DFT results

Q: What does DFT (PBEsol) give for the (100) TB in β-Ga2O3 (remark: from thin grains and few k-points, so it can be tenths of an eV off)?
A: The calculated E_gap is 2.26 eV.

Q: What does scalar-relativistic Hartree-Fock give for the F + Lu system (two neutral atoms in free space) (lowest electronic state found, spin-unrestricted) (remark: unlike r2SCAN's)?
A: The difference between the numbers of majority- and minority-spin electrons at 0.35 Å is 2, the difference between the numbers of majority- and minority-spin electrons at 0.45 Å is 2, the difference between the numbers of majority- and minority-spin electrons at 0.5 Å is 2, the difference between the numbers of majority- and minority-spin electrons at 0.6 Å is 2 and the difference between the numbers of majority- and minority-spin electrons at 0.7 Å is 2.

Task: estimate the LC-ωPBE-D3(BJ)/SMD//B3LYP-D4 with no outer waters result for the aqueous conversion of [Mn(HO2)(OH)(H2O)4] (octahedral, sextet, ligand bound by 1 O, protonated at O) to [Mn(HO2)(OH)(H2O)3] (trigonal bipyramidal, sextet, ligand bound by 1 O, protonated at O) (balanced by liquid water; ligand, in any protonation state: peroxide) (remark: not checked against measurements).
Answer: change in standard Gibbs free energy at 25 °C -14.5 kJ/mol

Q: What does PBE0-D3(BJ) on r²SCAN+rVV10 geometries give for one Ne atom in borophosphosilicate glass with three B and two P to 14 Si (modelled as Si28B6P4O75) (remark: not checked against measurements; the glass is a bond-switching model)?
A: The E_sol (most stable site, vs. free gas, < 0 if bound, median of 5 cells) is -0.08 eV.

Q: What does optB88-vdW//rev-vdW-DF2 give for the dissociation step *CH3CCCCH2 → *CH3CC + *CH2C on the (110) facet of RhAl terminated by both Al and Rh (remark: the same calculation in rev-vdW-DF2 missed its lab check)?
A: The activation barrier relative to the adsorbed reactant is 1.31 eV.

Task: estimate the ωB97M-V//ωB97X-D3(BJ) result for the gas-phase dissociation CH2=NH⁺ → HCNH + H⁺ (parent molecule: methanimine) (remark: not checked against measurements).
Answer: dissociation energy (T = 0 K) 7.69 eV

Q: What does harmonic transition-state theory on r²SCAN+rVV10//rev-vdW-DF2 give for the dissociation step *Al(CH3)F → *AlF + *CH3 on the (110) facet of IrAl terminated by both Al and Ir (remark: the same calculation in rev-vdW-DF2 missed its lab check on barriers)?
A: The log10 of the forward rate coefficient in s⁻¹ at 200 °C is 3.9, the log10 of the forward rate coefficient in s⁻¹ at 300 °C is 5.5, the log10 of the forward rate coefficient in s⁻¹ at 400 °C is 6.6 and the 300 °C reverse rate constant per site at unit coverages, log10(k/s⁻¹) is 5.4.

Task: estimate the rev-vdW-DF2 on r²SCAN+rVV10 geometries result for the reaction Si-C + H2O → Si-OH + H-C of one molecule with one Si-C bond in a-SiCN:H with 21 at.% H (modeled as Si46N32C26H28) (at one 1.92 Å bond picked for a low transition state, with the attacked Si bonded to 2 N and 2 C, and the leaving C to 1 H and 3 Si at angles of 84°, 111° and 113° to the bond) (remark: barely checked against measurements; the glass is a bond-switching model; other bonds change too; this glass's gap and easiest reactions may be those of defects; probably about 0.2 eV too low, to judge by coupled cluster on molecules; the highest of 2 saddles; a higher saddle may lie on the way; counted from a lower form of the glass).
Answer: E(TS) − E(free molecule) − E(empty glass) 0.62 eV

Task: estimate the r²SCAN+rVV10 result for F* on Si(100)-(2×1) (1 NH2 + 1 H per dimer, all NH2 on the same side of the row) (coverage 0.85 per nm²) (remark: a bond of the surface opens).
Answer: adsorption-induced vacuum level shift -0.09 eV and absolute net spin population of the adsorbate from Hirshfeld analysis 0.00 Bohr magnetons

Task: estimate the DFT (r2SCAN) result for interstitial O in amorphous In-Ga-Zn oxide (In:Ga:Zn = 2:3:1) (at a site where it rests at charge 0 as a peroxide ion, with O bonded to Ga at 1.94 Å, In at 2.12 Å, and O bonded to Ga at 2.00 Å, In at 2.61 Å, Fermi level at the conduction band minimum, against ½O2) (remark: a learned potential made the glass; not checked against measurements, and a related check on crystals missed; a single hole may be bound too weakly; one site in one model; includes a lasting rearrangement of the glass).
Answer: E_form, charge state -1 -0.47 eV

Q: What does DFT (r2SCAN) give for C_O-C_O in baddeleyite-type HfO2 (charge +1, at a 3-fold site of O, C1 symmetry, atom: one of the defect's two C, with 1 C and 3 Hf as neighbours)?
A: The maximum eigenvalue of the atom's 3×3 on-site Hessian block (all other atoms frozen) is 60.8 eV/Å², the on-site force constant along the intermediate principal axis (all other atoms fixed) is 14.2 eV/Å² and the on-site IFC (softest axis, other atoms fixed) is 6.65 eV/Å².

Q: What does harmonic transition-state theory on optB88-vdW//rev-vdW-DF2 give for SiH2CH3(a) → CH3(a) + SiH2(a) at the Si-terminated Mo3Si(110) surface (remark: the same calculation in rev-vdW-DF2 missed its lab check on barriers)?
A: The log10 of the forward rate coefficient in s⁻¹ at 200 °C is 1.9, the log10 of the forward rate coefficient in s⁻¹ at 300 °C is 3.8, the log10 of the forward rate coefficient in s⁻¹ at 400 °C is 5.0 and the 300 °C reverse rate constant per site at unit coverages, log10(k/s⁻¹) is 4.8.

Q: What does HSE06 on r²SCAN geometries give for an O atom (bonded to 1 In and 3 Zn at 1.92 to 2.16 Å) in amorphous 4:2:3 indium-gallium-zinc oxide (defect-free, quenched sample 6) (remark: such values missed their lab check; a learned potential made the glass; the sign means little, as η is near 1)?
A: The nuclear quadrupole coupling constant C_Q of ¹⁷O is -1.82 MHz.

Q: What does TASK give for Heusler Ni2HfAl (Fm-3m) (remark: not checked against measurements)?
A: The Sharvin conductance per unit area through the (001) plane is 0.693 ×10¹⁵ S/m², the Sharvin conductance per unit area through the (110) plane is 0.797 ×10¹⁵ S/m², the Sharvin conductance per unit area through the (111) plane is 0.862 ×10¹⁵ S/m² and the direction-averaged specific Sharvin conductance is 0.797 ×10¹⁵ S/m².

Q: What does r²SCAN ΔSCF on r²SCAN+rVV10 geometries give for an O atom (bonded to C and Hf; one of 2 alike) of intact adsorbed Hf(OMe)4 on clean Cu(111) surface (coverage 1.14 per nm²) (remark: not checked against measurements)?
A: The initial-state part of the O 1s shift (relative to O bonded to C and Hf in gaseous Hf(OMe)4, after adding the adsorbate-free surface's work function) is 0.91 eV.

Task: estimate the rev-vdW-DF2 result for Al-terminated Al3Ti(110) with an adlayer of CO (1.4 nm² cell) (remark: not checked against measurements).
Answer: mean adsorption energy (per adsorbate, negative for favorable adsorption) at a surface density of 0.7 nm⁻² -1.27 eV, mean adsorption energy (per adsorbate, negative for favorable adsorption) at a surface density of 2.1 nm⁻² -1.20 eV and mean adsorption energy (per adsorbate, negative for favorable adsorption) at a surface density of 4.3 nm⁻² -1.08 eV

Q: What does hybrid DFT (HSE06) give for Fe on Ga's site next to a vacancy of N in wurtzite GaN (P63mc) (charge 0, spin 2, about Cs symmetry, nucleus: Ga with 3 N at 1.94 to 1.96 Å, 3.05 Å from the atom with the most spin, mean of 2 alike) (remark: the isotropic part lacks core polarization)?
A: The ⁶⁹Ga principal hyperfine coupling constant (smallest in magnitude) is -3.04 MHz, the middle principal value of A(⁶⁹Ga) by magnitude is -3.42 MHz and the largest-magnitude principal value of the ⁶⁹Ga hyperfine tensor is -3.82 MHz.

Task: estimate the r²SCAN+rVV10 result for 6-atom Ru nucleus on a W(110) substrate (unreacted with the surface) (remark: this method missed its lab check).
Answer: energy of the heaped or upright form less the flat-lying form 2.55 eV

Task: estimate the PBE0-D3(BJ)//ωB97X-D3(BJ) result for the gas-phase dissociation SO2Br2 → SOBr2 + O (remark: not checked against measurements).
Answer: dissociation energy at 0 K 3.92 eV

Task: estimate the a mean-field microkinetic model on rev-vdW-DF2 (worse than guessing on published processes) result for CoAl-on-CoAl(110) ALD (thermal, Al/Co-terminated starting surface, Co2(CO)8 → Al(CH3CH(CH2)CH3)3) (doses: 10 Pa for 2 s then 100 Pa for 10 s, with 5 s purges) (remark: this model missed its lab check; growth from the precursor alone may be false; the model has no sink for the precursor's carbon, so any that stays limits growth; by-products leave only because the model's crowding weakens their binding; unlimited, CVD-like growth from an endless supply of gas, off the film's composition, with solid C favoured).
Answer: net Al growth per cycle at 400 °C 0.026 atoms/nm² and net Co growth per cycle at 400 °C 30000 atoms/nm²

Q: What does r²SCAN-D4/SMD//B3LYP-D4 with 12 explicit outer waters give for the aqueous equilibrium [Bi(H2O)8]³⁺ + C2H4O7P2⁴⁻ ⇌ [Bi(C2H5O7P2)(OH)(H2O)4]⁻ + 3 H2O (ligand, in any protonation state: 1-hydroxyethane-1,1-diphosphonate) (remark: the same calculation in ωB97M-V/SMD missed its lab check; the method's mean absolute error on like measurements is 1.9 log units)?
A: The log10 of the stability constant at 25 °C is 20.9.

Task: estimate the DD-PBE0 result for O-site N in amorphous In-Zn mixed oxide ([In]:[Zn] = 1:3) (at an O site originally bonded to In at 2.08 Å, In at 2.11 Å, Zn at 2.15 Å, In at 2.35 Å) (remark: a learned potential made the glass; not checked against measurements, and a related check on crystals missed; a single hole may be bound too weakly; one site in one model).
Answer: effective electron–electron correlation energy U -0.76 eV

Q: What does DFT (r2SCAN) give for one F atom captured by the Ti monovacancy in TiAl (P4/mmm, tetragonal) (F next to 4 Ti, one Al atom moved from its own site to a site of Ti, including the vacancy's formation, F taken from HF with release of H2, removed Ti referred to the pure element) (remark: not checked against measurements; run without spin, though r2SCAN would give the crystal moments)?
A: The solution energy E_sol excluding zero-point energy is 1.77 eV and the heat of solution with zero-point correction is 1.71 eV.

Q: What does harmonic transition-state theory on rev-vdW-DF2 give for the reaction Hf(NH3)Cl4* → Hf(NH2)Cl4* + H* on Hf/N-terminated HfN(100) (remark: this method missed its lab check on barriers; the program warned about an electronic state; a much lower path may exist)?
A: The log10 of the forward rate coefficient in s⁻¹ at 200 °C is -4.1, the log10 of the forward rate coefficient in s⁻¹ at 300 °C is -1.3, the log10 of the forward rate coefficient in s⁻¹ at 400 °C is 0.7 and the 300 °C reverse rate constant per site at unit coverages, log10(k/s⁻¹) is -6.8.